DFT (r2SCAN) predicts that MoNi₂P₃ [P6̄m2, hexagonal] has a ρ_calc of 6.50 g/cm³, a decomposition energy (negative if stable) of 29 meV per atom, an atomization energy per atom of 4.73 eV/atom and a DOS(EF) of 0.29 per eV per atom.
DFT (r2SCAN) gives Ga3AlO6 [R3] a ρ_calc of 5.88 g/cm³, a decomposition energy (negative if stable) of 18 meV per atom and an atomization energy per atom of 5.26 eV/atom.
DFT (r2SCAN) predicts that Mn₅Os₄Re [Cmmm, orthorhombic] has a ρ_calc of 15.04 g/cm³, an atomization energy per atom of 5.64 eV/atom and a DOS(EF) of 0.54 per eV per atom.
r²SCAN+rVV10 predicts that Ag2CdCl4 [Fd-3m] has a ρ_calc of 4.56 g/cm³ and an atomization energy per atom of 2.79 eV/atom.
r²SCAN+rVV10 gives MgZnO2 [P4/mmm] a ρ_calc of 5.35 g/cm³ and an atomization energy per atom of 4.61 eV/atom.
DFT (r2SCAN) predicts that La2HfSe5 [Pbam] has a ρ_calc of 6.80 g/cm³, a decomposition energy (negative if stable) of 21 meV per atom and an atomization energy per atom of 5.39 eV/atom.
DFT (r2SCAN) predicts that La₂PbRh₂ [P4/mbm, tetragonal] has a ρ_calc of 9.66 g/cm³, a decomposition energy (negative if stable) of 15 meV per atom, an atomization energy per atom of 5.08 eV/atom and a DOS(EF) of 0.54 per eV per atom.
DFT (PBE) predicts that AuSb₃Th₂ [P4̄m2, tetragonal] has a ρ_calc of 9.95 g/cm³, a decomposition energy (negative if stable) of 62 meV per atom, an atomization energy per atom of 4.67 eV/atom and a DOS(EF) of 0.48 per eV per atom.
r²SCAN+rVV10 gives Ba₂O₁₀Pb₂Ti₃ [Fmm2, orthorhombic] a ρ_calc of 7.21 g/cm³, a decomposition energy (negative if stable) of 31 meV per atom and an atomization energy per atom of 6.11 eV/atom.
r²SCAN+rVV10 gives Ba₂SiTe₄ [P2₁/m, monoclinic] a ρ_calc of 5.20 g/cm³, a decomposition energy (negative if stable) of 3 meV per atom and an atomization energy per atom of 4.04 eV/atom. When it is measured, the density is 5.2 g/cm³ (monoclinic, calculated from lattice parameters, X-ray).
DFT (r2SCAN) predicts that CuPdZn₂ [Fm3̄m, cubic] has a ρ_calc of 9.39 g/cm³, a decomposition energy (negative if stable) of 25 meV per atom, an atomization energy per atom of 3.06 eV/atom and a DOS(EF) of 0.30 per eV per atom.
DFT (PBEsol) predicts that ThOs2Si2 [I4/mmm] has a ρ_calc of 13.01 g/cm³ and a DOS(EF) of 0.55 per eV per atom.
DFT (r2SCAN) predicts that Ba₂Cu₁₂La₅ [P6/mmm, hexagonal] has a ρ_calc of 6.37 g/cm³, a decomposition energy (negative if stable) of 8 meV per atom, an atomization energy per atom of 3.87 eV/atom and a DOS(EF) of 0.70 per eV per atom.
r²SCAN+rVV10 gives Se₄SnSr₃ [R3̄m, rhombohedral] a ρ_calc of 4.87 g/cm³, a decomposition energy (negative if stable) of 38 meV per atom and an atomization energy per atom of 4.39 eV/atom.
DFT (r2SCAN) predicts that BiCo₂KO₆ [P3̄1m, trigonal] (without spin polarization) has a ρ_calc of 5.02 g/cm³ and an atomization energy per atom of 4.22 eV/atom.
r²SCAN+rVV10 predicts that IrSi₃Th [I4mm, tetragonal] has a ρ_calc of 9.61 g/cm³, a decomposition energy (negative if stable) of -23 meV per atom, an atomization energy per atom of 6.56 eV/atom and a DOS(EF) of 0.36 per eV per atom.
DFT (r2SCAN) gives BaO₅Ra₂Zr [P4/mmm, tetragonal] a ρ_calc of 7.42 g/cm³ and an atomization energy per atom of 5.90 eV/atom.
DFT (r2SCAN) gives Ca₆NOSn₂ [Fm3̄m, cubic] a ρ_calc of 3.70 g/cm³, a decomposition energy (negative if stable) of -16 meV per atom, an atomization energy per atom of 4.06 eV/atom and a DOS(EF) of 0.47 per eV per atom.
r²SCAN+rVV10 gives AcCaI₅ [P2/m, monoclinic] a ρ_calc of 4.84 g/cm³, a decomposition energy (negative if stable) of 91 meV per atom and an atomization energy per atom of 3.66 eV/atom.
DFT (r2SCAN) gives Ca₅N₆Si₂ [C2/m, monoclinic] a ρ_calc of 3.06 g/cm³, a decomposition energy (negative if stable) of 18 meV per atom and an atomization energy per atom of 5.06 eV/atom.
r²SCAN+rVV10 gives Ba₂C₆Th [C2/m, monoclinic] a ρ_calc of 5.51 g/cm³, a decomposition energy (negative if stable) of 93 meV per atom, an atomization energy per atom of 6.47 eV/atom and a DOS(EF) of 0.21 per eV per atom.
r²SCAN+rVV10 predicts that STeZr [P2₁3, cubic] has a ρ_calc of 5.47 g/cm³, a decomposition energy (negative if stable) of 85 meV per atom and an atomization energy per atom of 5.20 eV/atom.
r²SCAN+rVV10 gives ThTe3 [P21/m] a ρ_calc of 7.12 g/cm³, a decomposition energy (negative if stable) of -26 meV per atom and an atomization energy per atom of 4.57 eV/atom. As measured, it has a density of 7.4 g/cm³ (ZrSe3 type, monoclinic, measured density, direct density measurement).
DFT (LDA) gives In₂Pt₂Sn [P6₃/mmc, hexagonal] a ρ_calc of 12.01 g/cm³ and a DOS(EF) of 0.30 per eV per atom.
DFT (r2SCAN) predicts that PbHfO₃ (lead hafnate) [I4/m, tetragonal] has a ρ_calc of 8.46 g/cm³, a decomposition energy (negative if stable) of 89 meV per atom and an atomization energy per atom of 6.23 eV/atom.
r²SCAN+rVV10 gives LuSeCl [Pmmn] a ρ_calc of 5.94 g/cm³, a decomposition energy (negative if stable) of 7 meV per atom and an atomization energy per atom of 5.19 eV/atom.
DFT (r2SCAN) predicts that Ca₄FGeSb [I4mm, tetragonal] has a ρ_calc of 3.47 g/cm³, a decomposition energy (negative if stable) of 45 meV per atom and an atomization energy per atom of 3.86 eV/atom.
DFT (r2SCAN) gives NbPd₈Ti [P4̄m2, tetragonal] (without spin polarization) a ρ_calc of 10.96 g/cm³, an atomization energy per atom of 4.87 eV/atom and a DOS(EF) of 0.489 per eV per atom.
r²SCAN+rVV10 predicts that BaGe₂ (barium digermanide) [P6/mmm, hexagonal] has a ρ_calc of 5.62 g/cm³, a decomposition energy (negative if stable) of 82 meV per atom, an atomization energy per atom of 4.01 eV/atom and a DOS(EF) of 0.45 per eV per atom. As measured, BaGe2 (orthorhombic BaSi2 type, Pnma) has a density of 5.14 g/cm³.
DFT (r2SCAN) predicts that GeMo₂W₇ [P4̄m2, tetragonal] has a ρ_calc of 16.33 g/cm³, a decomposition energy (negative if stable) of 121 meV per atom, an atomization energy per atom of 7.02 eV/atom and a DOS(EF) of 0.44 per eV per atom.
DFT (r2SCAN) gives D022-Al₃Mg a ρ_calc of 2.52 g/cm³, a decomposition energy (negative if stable) of 28 meV per atom, an atomization energy per atom of 3.10 eV/atom and a DOS(EF) of 0.36 per eV per atom.
DFT (r2SCAN) gives L21 Co₂SnTa a ρ_calc of 11.93 g/cm³, an atomization energy per atom of 5.27 eV/atom and a DOS(EF) of 0.249 per eV per atom.